SevenNet-0 (machine-learned potential) gives an In_Ga^{0} center (site 1 of 3) in monoclinic Al2Ga3InAs6 in Pm, No. 6 (48-atom supercell, referenced to the pure elements) a defect formation energy of 0.29 eV.
MACE-MPA-0 (machine-learned potential) predicts that a Ni_Si center in tetragonal Al13Cr4Si4 in I-4m2, No. 119 (site fraction 1/8) has a ΔE_sub of 0.14 eV.